Simulation summary

ZrTa2C [Cmmm], (100) surface, ending in ZrTa2C over ZrTa2C by r²SCAN → WF 4.44 eV
LaNi3(0001) slab [R-3m, rhombohedral], a half-occupied layer of Ni termination above La by r²SCAN → WF 2.75 eV
Ba3N(11-20) slab [P6_3/mcm, hexagonal], Ba termination above 2 Ba by r²SCAN+rVV10 → WF 2.47 eV
Ca3Pd7Si4(001) slab [C2/m, monoclinic], Si termination above PdSi by r²SCAN → WF 4.29 eV
YCuAgIn(111) slab [F-43m, cubic], Y termination above Cu by r²SCAN → WF 2.62 eV
Ca3AgAl3Ge2(0001) slab [P-62m, hexagonal], Al3Ge2 termination above Ca3Ag by r²SCAN → WF 4.99 eV
FeNb4S8(0001) slab [P6_3/mmc, hexagonal], Fe termination above 4 S by r²SCAN → WF 3.64 eV
Ba2Pt2Ag [Immm], (011) surface, ending in Pt over Ba by r²SCAN → WF 2.51 eV
Dy2MgGe2(110) slab [P4/mbm, tetragonal], 2 Mg termination above Dy by r²SCAN → WF 3.72 eV
Li3Al2 [R-3m], (01-12) surface, ending in half a plane of Li over Li and Al by r²SCAN → WF 3.08 eV
FeCo3Ga2 [P4/mmm], (110) surface, ending in FeCo3Ga2 over FeCo3Ga2 by r²SCAN → WF 4.83 eV
Sc2MgTi [P4/mmm], (001) surface, ending in Mg over Sc by r²SCAN → WF 3.14 eV
Y2IrPtSi4(100) slab [Amm2, orthorhombic], YPtSi2 termination above YIrSi2 by r²SCAN → WF 4.11 eV
Heusler ScPd2Pb(100) slab, a half-occupied layer of Pd termination above ScPb by r²SCAN → WF 4.22 eV
ScTi2Cu4(110) slab [I4/mmm, tetragonal], ScTi2Cu4 termination above ScTi2Cu4 by r²SCAN → WF 4.22 eV
HoPdGa [Pnma], (100) surface, ending in half a plane of Ho over Ho by r²SCAN → WF 2.88 eV